DFT results

| Formula | Case | Functional | Remark | Et − EV (+1/0, o-Hf0.5Zr0.5O2) [eV] |
|---|---|---|---|---|
| H interstitial (H_i) near the interface, o-Hf0.5Zr0.5O2(100) on a-SiO2 | distance to interface 2 = 2.7 Å, in a-SiO2, CN(O) = 1 at q = +1, CN(Si) = 1 and CN(Zr) = 1 at q = -1 | TASK | one site in one model; one charge is only metastable; the same calculation in HSE06 missed its lab check | 5.89 |